bare RuAl(110), Ru atom (in C14H17Ru; bonded to 8 C, and to 2 Al and Ru of the surface) of reacted Ru(EtCp)2 (split into C14H17Ru (on Al and Ru) and H (on Ru)), coverage 1.00 per nm² by r²SCAN ΔSCF on r²SCAN+rVV10 geometries (remark: its lab check passed, but had no case like this; other products may be lower; less sure for a transition metal in a compound) → Ru 3d5/2 chemical shift referenced to the substrate's own Ru 3d5/2 line 1.35 eV, Ru 3d5/2 XPS shift due to initial-state effects, measured from the substrate's own peak 1.19 eV, ΔBE_final(Ru 3d5/2) vs. substrate peak 0.16 eV